{"compound": "RuCo4Ni3", "space_group": "Pmm2", "system": "(110) surface, 4.1 Å film", "method": "PBEsol", "work function φ [eV]": 5.14}
{"compound": "Pd₅Ni₄", "space_group": "Immm", "system": "(001) face, 10.8 Å film", "method": "r²SCAN", "work function φ [eV]": 4.81}
{"compound": "TiNbO₄", "system": "thin film exposing the (110) face, about 7 Å thick ({100} on the underlying tetragonal axes), with Se for the outermost O", "method": "TM", "work function φ [eV]": 5.20}
{"compound": "Zr₂Ag₃", "space_group": "P4/nmm", "system": "(100) face, 5.2 Å film", "method": "mBEEF", "work function φ [eV]": 3.74}